DFT results

At the r2SCAN+rVV10 level, the (1 0 1) facet of Pd4NiIn5 in P4/mmm (12.6 Å film) shows a surface energy of 1.56 J/m².

At the r²SCAN level, the (1 0 0) facet of RbCl2 in I4/mmm (4.5 Å film) shows a surface energy of 0.23 J/m².

According to r²SCAN, the (010) surface of TiCo6Al5 in Cmmm (18.1 Å film) has a surface energy of 2.17 J/m².

According to HSE06, the (0 1 0) facet of YScInN3 in Pmmn (11.8 Å film) has a surface energy of 0.96 J/m².